Simulation summary

clean Ge(001)-(2×1) surface, reaction SiH4(g) → SiH3* + H* (dissociative adsorption; SiH3 goes to the Sn atom and H to the Ge atom) at neighbouring atoms of two dimers in one row (bare Ge and bare Sn), 2.56 nm² slab cell; r2SCAN+rVV10; Si-Sn distance at the transition state (a bond that the reaction forms) 2.98 Å; H-Ge distance at the transition state (a bond that the reaction forms) 1.77 Å; Si-H distance at the transition state (a bond that the reaction breaks) 1.74 Å; lower bound on the transition state's imaginary frequency 347 cm-1